First-principles data

DFT-r2SCAN run on Mg2Pd3Cu [P-3m1] finished: reflectance (450 nm) = 56 %, reflectance (550 nm) = 58 %, reflectance (633 nm) = 66 %, reflectance (650 nm) = 67 %